tetragonal TaNi<sub>14</sub>Zn (space group #123) was studied in r2SCAN with spin–orbit coupling, where its anisotropy constant K equals 0.24 MJ/m³, its magnetocrystalline energy equals 0.023 meV per magnetic atom, its magnetocrystalline anisotropy field μ₀H_A equals 1.3 T, its magnetic hardness parameter √(K/(μ₀M_s²)) equals 1.18 and its theoretical maximum energy product equals 44 kJ/m³.

orthorhombic Zr<sub>3</sub>Mn (space group #63) was studied in r2SCAN with spin–orbit coupling, where its anisotropy constant K equals 0.087 MJ/m³ and its magnetocrystalline energy equals 0.046 meV per magnetic atom.